DFT results

* TaCl5 adsorbed on Si(100)-(2×1), with one Cl on each dimer atom, coverage 0.85 per nm², intact: RPBE-D3//r2SCAN+rVV10 (remark: not checked against measurements) adsorption energy (negative if bound) -0.27 eV
* SeEt2 adsorbed on hydroxylated α-Al2O3(0001), with 15.3 bridging OH per nm², coverage 0.73 per nm², intact: ωB97M-V//r2SCAN+rVV10 (remark: not checked against measurements) adsorption energy (negative if bound) -0.73 eV
* NMe3 adsorbed on α-cristobalite SiO2(101) with 2.4 OSiMe3 and 2.4 OH per nm², associative (non-dissociative) adsorption at 0.61 nm⁻²: RPBE-D3//r2SCAN+rVV10 (remark: not checked against measurements; distant slab atoms move, so it may depend on the cell's size; one of several forms of this termination) adsorption energy (negative if bound) -0.53 eV
* N₂H₄* on Ru(0001): r2SCAN+rVV10//rev-vdW-DF2 (remark: the same calculation in rev-vdW-DF2 missed its lab check) adsorption energy (negative if bound) -1.91 eV, formation energy (against NH3(g) and H2(g)) 0.14 eV
* Mo(PhEt)2 adsorbed on Mo(321), PhEt: ethylbenzene: rev-vdW-DF2 (remark: this method missed its lab check) adsorption energy (negative if bound) -5.75 eV, formation energy (against Mo(s), CH4(g) and H2(g)) 10.59 eV
* adsorbed MoO₂Cl₂ on θ-phase TaN(0001) with every next-layer N site taken by NH, associative (non-dissociative) adsorption at 1.12 nm⁻²: r2SCAN+rVV10 (remark: not checked against measurements; an idealized termination) adsorption energy (negative if bound) -0.92 eV
* WF6 adsorbed on TiN(111), with a full layer of O in the places of the next N, coverage 1.08 per nm², intact: rev-vdW-DF2 (remark: not checked against measurements; an idealized termination) adsorption energy (negative if bound) -0.24 eV
* SiCl₄ on β-Si₃N₄(0001) (6.0 Cl/nm², 6.0 NH/nm²), associative (non-dissociative) adsorption at 0.67 nm⁻²: rev-vdW-DF2//r2SCAN+rVV10 (remark: not checked against measurements) adsorption energy (negative if bound) -0.29 eV
* TiCl4 adsorbed on fluorinated monoclinic HfO2(-111), with 18.3 F per nm², coverage 0.76 per nm², intact: r2SCAN+rVV10 (remark: not checked against measurements; partly dissociated, with a bond stretched by over 18%; the surface is metastable, as it has a lower form; a bond of the surface opens) adsorption energy (negative if bound) -1.04 eV
* SiI₄(ads) on Si-terminated TiSi₂(111), C54 phase: r2SCAN+rVV10//rev-vdW-DF2 (remark: the same calculation in rev-vdW-DF2 missed its lab check) adsorption energy (negative if bound) -0.73 eV, formation energy (against HI(g), SiH4(g) and H2(g)) -3.49 eV